DFT results

Task: estimate the PBEsol result for Al₂Bi₃Ga₃O₁₂ (space group R3, no. 146).
Answer: energy of formation -1.86 eV/atom